Simulation summary

When Ca2Sn3O8 (space group C2/m) is calculated with r²SCAN, the E_form is -2.3 eV atom⁻¹.
We ran r²SCAN on intermetallic Rh3Ir2 (space group P2_1/m, No. 11) and found that its E_form is 0.0 eV atom⁻¹.